{"compound": "CaCuZnAl", "space_group": "R3m", "system": "neutral vacancy on the Cu sublattice (VCu), 32-atom cell", "method": "HSE06", "near-Fermi-level density of states (DOS, window half-width ≈ 0.4 eV) [states/eV per atom]": 0.336}
{"compound": "CaYNi2As2", "space_group": "P-3m1", "method": "PBEsol+DMFT", "largest lasting magnetic moment of any d shell in the paramagnetic regime [μ_B]": 0.069, "largest instantaneous d-shell moment m_inst [μ_B]": 0.944}
{"compound": "ε-Co3N", "system": "Br dopant on a N site (BrN), 1 in 6", "method": "LDA", "near-Fermi-level density of states (DOS, window half-width ≈ 0.4 eV) [states/eV per atom]": 1.332, "DOS spin polarization near EF [%]": -33.49, "net μ_spin per cell [μ_B]": 12.63, "maximum spin magnetic moment on a single atom [μ_B]": 0.749}
{"compound": "Y2SnN", "space_group": "R-3m", "system": "(11-20) surface, 7.0 Å film", "method": "r2SCAN", "surface energy σ [J m⁻²]": 1.21}
{"compound": "Hf2MnCo3", "space_group": "R-3m", "method": "HSE06", "near-Fermi-level density of states (DOS, window half-width ≈ 0.4 eV) [states/eV per atom]": 0.403, "DOS spin polarization near EF [%]": -0.93, "maximum spin magnetic moment on a single atom [μ_B]": 3.448}
{"compound": "TaW3Mo8", "space_group": "Immm", "system": "(001) surface, 14.2 Å film", "method": "HSE06", "computed band gap [eV]": 0.00}
{"compound": "Ca2Cu3Ga2", "space_group": "C2/m", "system": "Li dopant on a Ga site (LiGa), 1 in 8", "method": "HSE06", "remark": "doubtful: it includes the strain energy of another functional's geometry", "substitution energy [eV]": 0.95}
{"compound": "β1-Cu3Al", "space_group": "Fm-3m", "system": "Zr dopant on an Al site (ZrAl), 1 in 8", "method": "PBEsol", "near-Fermi-level density of states (DOS, window half-width ≈ 0.4 eV) [states/eV per atom]": 0.345}
{"compound": "Ba2Ag4SbAs3", "space_group": "C222", "system": "Ge substituting for As (5-fold site), 1 in 9", "method": "PBEsol", "lattice constant a [Å]": 6.497, "lattice parameter b [Å]": 6.479, "cell parameter along the c axis [Å]": 11.09, "avg. dopant–NN distance (5 neighbors) [Å]": 2.621, "ΔV_atom/V_atom [%]": 0.004}
{"compound": "CrIr3", "space_group": "Pm-3m", "system": "(311) surface, 4.6 Å film", "method": "PBEsol", "magnetic moment [μB per atom]": 0.15}
{"compound": "Sc2GeN", "space_group": "P6_3/mmc", "system": "(10-10) surface, 13.9 Å film", "method": "r2SCAN", "mean NN distance [Å]": 2.333, "slab thickness between the outermost nuclei [Å]": 12.82, "minimum atomic pair distance r_min [Å]": 2.129}
{"compound": "MnCoGe", "space_group": "P63/mmc", "system": "(10-10) surface, 3.5 Å film", "method": "HISS", "magnetic moment [μB per atom]": 1.97}